First-principles data

PBEsol run on diffusion of the pair of substitutional P and a vacancy on Si sites along the (011) twin boundary in C54 TiSi2, taking a as the shortest and c as the longest cell axis (remark: not checked against measurements) finished: defect formation energy at the boundary minus that of the same defect in bulk TiSi2 = -0.44 eV
RPBE run on diffusion of the interstitial F along the coincidence interface of C54 TiSi2(001) with Si-terminated 3C-SiC(111), interface built from 3 and 7 surface cells respectively, rotated 10.7° relative to each other, SiC strain components 1.6% and 1%, shortest cell edge a and longest c (remark: the same calculation in r2SCAN missed its lab check; an idealized interface; some host atoms leave their sites in the lowest form) finished: defect formation energy at the boundary minus that of the same defect in bulk TiSi2 = -2.09 eV